DFT results

Formula, Symmetry, Method, E_f [eV per atom]
ScCu2, I4/mmm, BLYP, -0.33
LuCoC2, Amm2, B3LYP, -0.24